First-principles data

PBEsol predicts that orthorhombic Cs2NaLiZn2Se4 in C222, no. 21 has a polycrystalline shear wave velocity of 1.848 km s⁻¹ and a Debye characteristic temperature from elastic data of 205.5 K.
MACE-MPA-0 (machine-learned potential) gives monoclinic Sr6Ag3AlSn2 in C2, no. 5 a polycrystalline shear wave velocity of 1.552 km s⁻¹ and a Debye characteristic temperature from elastic data of 159.5 K.
PBEsol gives tetragonal Rh3CuNi4 in P4/mmm, no. 123 a polycrystalline shear wave velocity of 3.145 km s⁻¹ and a Debye characteristic temperature from elastic data of 460.7 K.
PBEsol gives ZnCdGa4O8 in C2/m a polycrystalline shear wave velocity of 3.349 km s⁻¹ and a Debye characteristic temperature from elastic data of 504.9 K.
PET-OMat-S (machine-learned potential) gives orthorhombic HfTiIr2 in Imma, no. 74 a polycrystalline shear wave velocity of 1.853 km s⁻¹ and a Debye characteristic temperature from elastic data of 245.1 K.
PBEsol predicts that Cd5AuAg2 in Immm has a polycrystalline shear wave velocity of 1.526 km s⁻¹ and a Debye characteristic temperature from elastic data of 193.5 K.
PBEsol predicts that beta-tungsten monoboride in Cmcm, no. 63 has a polycrystalline shear wave velocity of 3.608 km s⁻¹ and a Debye characteristic temperature from elastic data of 549.2 K. In the lab, WB (I41/amd) shows a Debye temperature of 391 K (calorimetric, low-temperature specific heat).
PET-MAD-S 1.6 (machine-learned potential) gives Cd4SeSPo2 in I-4 a polycrystalline shear wave velocity of 1.440 km s⁻¹ and a Debye characteristic temperature from elastic data of 151.9 K.
PBEsol predicts that monoclinic NaTlCdTe2 in C2/m, no. 12 has a polycrystalline shear wave velocity of 1.270 km s⁻¹ and a Debye characteristic temperature from elastic data of 132.9 K.
PET-MAD-S 1.6 (machine-learned potential) predicts that monoclinic NaCd2GaSe3S in Cm, no. 8 has a polycrystalline shear wave velocity of 1.694 km s⁻¹ and a Debye characteristic temperature from elastic data of 189.7 K.
LDA gives Al3NP2 in Imm2 a polycrystalline shear wave velocity of 4.700 km s⁻¹ and a Debye characteristic temperature from elastic data of 616.9 K.
PET-OMat-S (machine-learned potential) predicts that tetragonal MgInZr8Cu2 in I4/mmm, no. 139 has a polycrystalline shear wave velocity of 2.322 km s⁻¹ and a Debye characteristic temperature from elastic data of 279.7 K.
PBEsol predicts that tetragonal Ti4Cd3Hg in I4/mmm, no. 139 has a polycrystalline shear wave velocity of 2.404 km s⁻¹ and a Debye characteristic temperature from elastic data of 305.4 K.
PBEsol gives monoclinic Ba2Ca2Ag4AsP3 in Cm, no. 8 a polycrystalline shear wave velocity of 2.513 km s⁻¹ and a Debye characteristic temperature from elastic data of 293.0 K.
PET-OMAD-S (machine-learned potential) gives TaNbNi6 in Cmmm a polycrystalline shear wave velocity of 3.070 km s⁻¹ and a Debye characteristic temperature from elastic data of 446.8 K.
PET-OMat-S (machine-learned potential) predicts that triclinic Mo3WO12 in P1, no. 1 has a polycrystalline shear wave velocity of 2.483 km s⁻¹ and a Debye characteristic temperature from elastic data of 338.8 K.